Simulation summary

At the r2SCAN level, Mg4NiRh (space group I422) shows a volume of 17.6 Å³ per atom.